Measurements on Cu2CdGeS4 (Pmn21) find a band gap of 2.05 eV (orthorhombic). With DFT-HSE06, we obtain for wurtzite-stannite copper cadmium germanium sulfide a computed bandgap of 1.68 eV.

With r2SCAN+U, we obtain for CoCrZrO5 (P4/nmm) a volume of 12.6 A^3/atom.

With r2SCAN+rVV10, we obtain for CeCoPN (P4/nmm, #129) (remark: the magnetic order is undecided) a maximum local moment m_max of 0.62 Bohr magnetons, a spontaneous magnetization of 0.11 T, an unsigned degree of spin polarisation at EF of 26 % and an E(lowest non-FM order) − E(FM) of -0.1 meV per magnetic atom.

Calculations on TiMn3Al2Ge2 (P-4m2, #115) with DFT-r2SCAN yield a total magnetic moment per atom of 0.00 μB/atom.

With DFT-r2SCAN, we obtain for Ir2Zn3Sn5 (P4/mmm, #123) (remark: the magnetic order is undecided) a total magnetic moment per atom of 0.03 μB/atom.

With r2SCAN+rVV10, we obtain for Sc2O2(SeO3) (P-1, #2) an elastic shear modulus of 38 GPa and a Young's modulus of 92 GPa.

With DFT-r2SCAN, we obtain for Be2InSi2N5 (P21, #4) an enthalpy of formation of -1.05 eV per atom.

Calculations on MgTeO4 (P21/c, #14) with r2SCAN+rVV10 yield a volume of 11.1 A^3/atom.

Calculations on Si2O3NH (I212121) with r2SCAN+rVV10 yield a density ρ of 1.95 g/cm3 and a crystal binding energy relative to isolated atoms of 5.84 eV per atom.

With r2SCAN+U, we obtain for Ni3TiO5 (P21/m) an enthalpy of formation of -1.85 eV per atom.

With DFT-r2SCAN, we obtain for Zn9Ti3V4N16 (P-4, #81) a B0 of 172 GPa.

Calculations on Ba2GaSe3 (P-1, #2) with DFT-r2SCAN yield an enthalpy of formation of -1.78 eV per atom.

Calculations on TiNb3S6 (Cmc21, #36) with DFT-PBEsol yield an enthalpy of formation of -1.34 eV per atom.

Calculations on CuIrO4 (P21/c, #14) with DFT-r2SCAN yield an enthalpy of formation of -0.72 eV per atom.

With r2SCAN+U, we obtain for Ba2MnO4 (I4/mmm, #139) an energy gain ΔE of the lowest spin order identified, collinear or noncollinear, vs. the candidate's own order of 0.0 meV per magnetic atom, an energy gain of noncollinear order at fixed geometry of 0.0 meV per magnetic atom, an energy gain of noncollinear order over the lowest collinear state of 0.0 meV per magnetic atom, a noncoplanar energy gain ΔE vs. the lowest collinear or coplanar spin arrangement of 0.0 meV per magnetic atom, an EFM − E_min (minimum over collinear and non-collinear orders) of 27 meV per magnetic atom and a net magnetization μ₀M with unconstrained spin directions of 0.00 T.

Calculations on BaLaTaO5 (P-1, #2) with DFT-r2SCAN yield a density ρ of 7.49 g/cm3 and a crystal binding energy relative to isolated atoms of 6.94 eV per atom.

Calculations on MgCdZnO3 (Pm) with DFT-r2SCAN yield a volume of 11.4 A^3/atom.

Calculations on Rb6Cu4Pd5S12 (C2/m, #12) with r2SCAN+rVV10 yield a density ρ of 4.35 g/cm3, a formation energy ΔEcp relative to the most competing phases of 48 meV/atom and a crystal binding energy relative to isolated atoms of 3.74 eV per atom.

Calculations on LiZn2FeTe4 (I-42m, #121) with r2SCAN+rVV10 yield a B0 of 41 GPa.

With DFT-r2SCAN, we obtain for V3Mn5NiGa3 (I-4m2, #119) a density ρ of 7.15 g/cm3, a formation energy ΔEcp relative to the most competing phases of 41 meV/atom, a crystal binding energy relative to isolated atoms of 3.89 eV per atom and a D(EF) of 0.57 per eV per atom.

With r2SCANh, we obtain for NaScGaZr2N5 (P3m1, #156) a computed bandgap of 1.91 eV.

Calculations on Ru2WGa (Fm-3m, #225) with DFT-PBEsol yield an enthalpy of formation of -0.12 eV per atom.

With r2SCAN+rVV10, we obtain for Zn2SnSiN4 (Pc, #7) a volume of 11.7 A^3/atom.

Calculations on BeGa2SiN4 (C2221, #20) with DFT-r2SCAN yield a density ρ of 4.76 g/cm3, a formation energy ΔEcp relative to the most competing phases of 69 meV/atom and a crystal binding energy relative to isolated atoms of 5.12 eV per atom.